Mg2 O5 Zn3 (space group Imm2) was studied in DFT (PBEsol), where its formation energy equals -1.94 eV/atom.